We ran DFT-PBE on MoP (molybdenum phosphide) (space group P-6m2) (-0.8% (0001) biaxial strain) and found that its density of electronic states g(E) within roughly 0.2 eV on either side of the Fermi level is 0.385 states/eV per atom, its mean magnitude of the group velocity on the Fermi surface is 6.267 10⁵ m/s, its ΔE vs. the undeformed cell is 2.283 meV per atom and its avg. in-plane stress (+ = tension) is -3.056 GPa.
When Ga5AlN6 (gallium aluminum nitride) (space group P31m) (+1.5% equibiaxial strain in (0001), other strain components zero) is calculated with DFT-PBE, the mean NN distance is 1.959 Å, the minimum first-shell distance around N is 1.920 Å and the d_max from N to its first coordination shell is 1.998 Å.
When VGe3 (vanadium germanide) (space group Pm-3n) (-0.75% uniaxial strain parallel to [111]) is calculated with CHGNet 0.3.0 (machine-learned potential), the average volume per atom is 17.0 Å³ per atom.
We ran DFT-PBEsol on a two-dimensional crystal of Bi2GeTe4 and found that its E_vac − E_CBM is 4.22 eV.